Simulation summary

When antisite N on the B sublattice in hexagonal boron nitride (at the measured lattice, charge 0, atom: B with 3 N at 1.44 to 1.45 Å, 2.5 Å from the defect) is calculated with r²SCAN ΔSCF (remark: such values missed their lab check, which had only other elements), the core-level B 1s binding-energy shift (relative to the perfect crystal) is 0.10 eV, the initial-state part of the B 1s shift (relative to the perfect crystal) is 0.20 eV and the final-state (screening) part of the B 1s shift (relative to the perfect crystal) is -0.10 eV.

We ran r²SCAN ΔSCF on the Na–B complex (Na_i–B_Si) in quartz (silicon dioxide) (space group P3_221, trigonal) (charge 0, atom: B with 4 O at 1.43 to 1.52 Å, part of the defect) (remark: such values missed their lab check, which had only other elements) and found that its core-level B 1s binding-energy shift (relative to B on Si's site at charge -1) is 1.15 eV, its initial-state part of the B 1s shift (relative to B on Si's site at charge -1) is 1.18 eV and its final-state (screening) part of the B 1s shift (relative to B on Si's site at charge -1) is -0.03 eV.